Simulation summary

Task: estimate the r2SCAN+DMFT at 600 K with a fixed double counting, paramagnetic result for V4MnCo3 in Im-3m, No. 229 (double counting: fixed, bands: r2scan, kelvin: 600).
Answer: DMFT spectral gap in the paramagnetic state 0.0 eV, largest long-time local moment (z component, paramagnetic DMFT) 0.72 μ_B and maximum DMFT instantaneous local moment √⟨m_z²⟩ 1.88 μ_B